According to ωB97X-D3(BJ), gaseous CHF2⁻ (singlet, anion of: difluoromethyl radical) has a d(C–H) of 1.119 Å, a distance from central C to ligand F of 1.464 Å, an angle between two C–F bonds of 101 degrees and a θ(F–C–H) of 99 degrees.
According to RPBE, interstitial C in the coincidence interface between Ta-terminated WC-type TaN(0001) and Si-terminated CoSi2(111) (solute coverage 1 atom per 0.86 nm², 7:12 coincidence cell, 10.9° rotation, TaN strained -2.2% and -2.2%) (remark: the same calculation in r2SCAN missed its lab check; an idealized interface, with no sites tried inside the TaN; the conductor would break within itself first) has a solute-induced change in the work of separation per solute atom in the Rice-Wang model, solute on the CoSi2 side after fracture (negative = embrittling) of 1.10 eV.
At the PBEsol ΔSCF on r²SCAN+rVV10 geometries level, an O atom (in OS; bonded to S, and to Cu of the surface) of reacted SOCl2 (split into OS (on Cu) and 2 × Cl (on Cu)) on clean Cu(111) surface (surface concentration Γ = 1.14 nm⁻²) (remark: not checked against measurements; other products may be lower) shows a BE(O 1s) + Φ(adsorbate-free surface) − BE(O 1s, O bonded to S in SOCl2 gas) of -4.59 eV.
At the r²SCAN+rVV10 level, RuCp2 adsorbed on Si(111), with one H on each top Si atom (0.87 intact molecules per nm²) shows a minimum non-bonding separation of adsorbate Ru from surface H of 3.14 Å.
According to PBEsol on HSE06 geometries, the model's only O atom bonded to five Zn in the amorphous InGaZn4O7 in a stack of amorphous Al2O3 on an amorphous InGaZn4O7 substrate (remark: atoms' shifts narrowly missed their lab check; one small model of the interface) has an initial-state O 1s core-level shift relative to the mean line inside amorphous InGaZn4O7 of 0.13 eV.
At the HSE06 on r²SCAN geometries level, a Ga atom (neighbours O at 1.80, 1.81, 1.93 and 1.99 Å; nearest metal Zn at 2.96 Å; 2.63 Å from the defect) at interstitial H (charge +1; as a hydroxyl; nearest metals In at 2.6 Å, Ga at 2.6 Å, In at 2.7 Å, Ga at 2.7 Å and Ga at 3.0 Å) in amorphous indium gallium zinc oxide with an atomic ratio of In:Ga:Zn = 2:2:1 (remark: such values missed their lab check; a learned potential made the glass) shows a ⁷¹Ga quadrupole coupling C_Q (eQV_zz/h) of -41.3 MHz and a quadrupole asymmetry parameter η of 0.30.
According to B2GP-PLYP-D3(BJ)//ωB97X-D3(BJ), dissociative electron ionisation of isolated As(NH2) (products: As, NH2⁺, 2 e⁻) (remark: not checked against measurements; a ground state's spin is unsure) has a thermochemical threshold at 0 K of 13.66 eV.
At the LC-ωPBE-D3(BJ)/SMD//B3LYP-D4 with no outer waters and a literature proton hydration energy level, the electrochemical reduction of [AuCl2(H2O)2]⁺(aq) by 2 e⁻ to give [AuCl2]⁻(aq) with loss of 2 H2O (remark: the same calculation in ωB97M-V/SMD missed its lab check; the method's mean absolute error on like measurements is 0.44 V) shows a standard reduction potential on the SHE scale of 1.64 V.
At the HSE level, a vacancy of Si in α-quartz SiO2 [P3221] (net spin 0 μB at charge 0 and 1 μB at charge -1, in a metastable form at charge -1) (remark: a lower electronic state was found; one charge is never the lowest (negative U); such values missed their lab check) shows a reorganisation energy λ for q = 0, starting at the q = -1 equilibrium geometry of 3.64 eV.
At the ωB97M-V//ωB97X-D3(BJ) level, Cl-atom loss on electron ionization of gaseous YOCl (products: YO⁺ + Cl + 2 e⁻) (remark: not checked against measurements) shows a thermochemical threshold at 0 K of 10.78 eV.
According to r²SCAN, a lithium interstitial defect in monoclinic HfO2 [P21/c] (M_tot = 0 μ_B at q = +1, M_tot = 1 μ_B at q = 0) (remark: one charge is never the lowest (negative U); such energies were too low in their lab check) has a vertical absorption energy for exciting an electron from the defect at charge 0 to the conduction band of 0.84 eV.
According to r²SCAN with half a core hole, an O atom (neighbours Zn at 1.93 Å (which has 4 O), Zn at 1.95 Å (4 O), In at 2.14 Å (6 O), Ga at 2.16 Å (5 O); 3.12 Å from the defect) at an O vacancy (charge 0; the missing O was bonded to 1 Ga and 2 Zn; nearest metals Ga at 1.6 Å, Zn at 1.6 Å, Zn at 2.8 Å, Zn at 3.0 Å and Zn at 3.3 Å) in amorphous indium gallium zinc oxide with an atomic ratio of In:Ga:Zn = 2:1:1 (smeared by 1 eV, energy axis anchored to the peak position measured for ZnO) (remark: not checked against measurements; a learned potential made the glass) has an O K-edge absorption cross section at the 1st of 2 peaks of 0.94 Mb and a σ_abs at O K-edge peak 2 of 2 of 1.04 Mb.
At the HSE level, NH on P's site in free-standing monolayer phosphorene (remark: such sites, shapes and spins missed their lab check) shows a M_tot (spin only, q = +1) of 0.0 Bohr magnetons, a M_tot (spin only, q = 0) of 1 Bohr magnetons and a M_tot (spin only, q = -1) of 0.0 Bohr magnetons.
At the r²SCAN+rVV10 level, the reaction Si-N + NH3 → Si-NH2 + H-N of one molecule with one Si-N bond in amorphous SiOCN with 11% H (modelled as Si40O40N18C10H14) (at one 1.77 Å bond picked as typical, with the attacked Si bonded to 1 O and 3 N, and the leaving N to 3 Si at angles of 119° and 122° to the bond, before the molecule comes) (remark: the glass is a bond-switching model) shows a Bader effective charge of the Si being attacked of 3.12 e and a net atomic charge of the leaving N from Bader analysis of -2.30 e.
According to r²SCAN, wurtzite AlN with Zn on 25% of the cation sites and W on 8.33% of the cation sites (stress-free, one quasi-random Al32Zn12W4N48 cell, single domain) (remark: not checked against measurements; the gap is narrow, which makes responses unsure) has a piezoelectric tensor component e33 of 1.26 C/m², a piezoelectric tensor component e31 of -0.36 C/m², a piezoelectric tensor component e15 of -0.23 C/m² and an e31,f piezoelectric coefficient of a substrate-clamped film of -0.78 C/m².
According to rev-vdW-DF2//r²SCAN+rVV10, the reaction C2H2(g) → C2H2* (addition to dangling bonds; one C atom bonds to each site) at neighbouring atoms of two dimers in one row (bare Ge and bare Ge) on bare Si(001)-2×1 surface (slab model with a 2.36 nm² lateral cell) (remark: r2SCAN+rVV10 missed its lab check on barriers; a state with two lone dangling bonds may have a lower, spin-polarized form) has an E_a from the adsorbed state of 0.20 eV, a ΔE_TS with reactants at infinite separation as reference of -0.28 eV and a barrier for the reverse reaction of 1.25 eV.